DFT results

| Compound | Case | Theory | Remark | Bare-substrate work function [eV] |
|---|---|---|---|---|
| clean Cu(111) single-crystal surface | ordered monolayer of the phosphonic acid C6H6F9O3P (R-PO(OH)2 → RPO3H* + ½ H2, R = 1H,1H,2H,2H-perfluorohexyl), surface density 3.64 molecules per nm², 2 in each cell | optB88-vdW on rev-vdW-DF2 geometries | not checked against measurements; noisy by about 0.05 eV | 5.06 |
| clean Mo(110) single-crystal surface | ordered monolayer of the carboxylic acid C9H18O2 (R-COOH → RCOO* + ½ H2, R = octyl), surface density 4.77 molecules per nm², 1 in each cell | r2SCAN+rVV10 on rev-vdW-DF2 geometries | not checked against measurements | 4.76 |
| clean Au(111) single-crystal surface | ordered monolayer of the thiol C10H5F17S (R-SH → RS* + ½ H2, R = 1H,1H,2H,2H-perfluorodecyl), surface density 2.75 molecules per nm², 1 in each cell | r2SCAN+rVV10 on rev-vdW-DF2 geometries | not checked against measurements; without the herringbone reconstruction | 5.28 |
| clean Ru(0001) single-crystal surface | ordered monolayer of the carboxylic acid C7H6O2 (R-COOH → RCOO* + ½ H2, R = phenyl), surface density 3.97 molecules per nm², 2 in each cell | optB88-vdW on rev-vdW-DF2 geometries | not checked against measurements; noisy by about 0.05 eV | 5.32 |